r2SCAN+SOC run on tetragonal HfCuAl2 (P4/mmm), Vac_Cu⁰, pure-element reservoirs, 32-atom supercell (remark: doubtful: it includes the strain energy of another functional's geometry) finished: E_form = 1.81 eV